Computed values

| Crystal | Functional | P-O bond length to the leaving ligand in the reactant [angstrom] | Total Wiberg-Mayer bond order to the leaving ligand | Relaxed force constant of the bond that breaks [N/m] | QTAIM charge of the leaving ligand in the reactant [e] | Bond snapping energy (electronic, unrelaxed fragments) [kJ/mol] |
|---|---|---|---|---|---|---|
| gas-phase reaction P(OH)2 → P(OH) + OH | PBE0-D3(BJ) | 1.652 | 0.92 | 416 | -0.75 | 402 |